First-principles data

Within GGA-PBEsol, the band of the antisymmetric Si-C stretch of CH3 bonded to Si (mixed with the rock of CH3 bonded to Si; 2 modes per cell) at the reacting site after the step Si-H* + SiMe3(NMe2) → Si-SiMe3* + HNMe2 on H/Si(100)-(2×1) at 1 ML coverage (one H on each dimerized Si) (A$_{cell}$ = 1.2 nm²) (remark: the product may have lower forms) is found to have a ⟨d⟩ of the stretching bonds of 1.877 Å.
the reaction SiH3Cl* → SiH3* + Cl* on Si-terminated tetragonal WSi2(112) precovered with 16.9 F per nm² (1.24 nm² cell) was studied in harmonic transition-state theory on RPBE//rev-vdW-DF2 (remark: the surface itself rearranges; the layer has a lower arrangement that the search missed; the layer rearranges into a higher form than its reference, and a lower one may exist; may include a further rebuilding of the surface; the reactant is unbound in this method, so this means little), where its lg(k$_{fwd}$/s⁻¹) at 200 °C equals -44.2, its lg(k$_{fwd}$/s⁻¹) at 300 °C equals -34.5 and its lg(k$_{fwd}$/s⁻¹) at 400 °C equals -27.7.
Ir on Nb's site in Nb2N (space group P-31m) was studied in r²SCAN (remark: not checked against measurements), where its solution energy of Ir relative to bulk Ir and bulk Nb equals 2.70 eV.
Within r²SCAN on HSE06 geometries, a pair made of a substitutional Y impurity at the Al site and the Al vacancy (Y$_{Al}$–V$_{Al}$) in 2H-aluminum nitride (charge 0, spin 3/2, about Cs symmetry, nucleus: Y with 5 N at 2.15 to 2.61 Å, part of the defect, 4.28 Å from the atom with the most spin) (remark: the isotropic part lacks core polarization) is found to have an A$_{iso}$(⁸⁹Y) of 1.75 MHz and an Y-89 axial HFCC b (A∥ = a$_{iso}$ + 2b) of -0.63 MHz.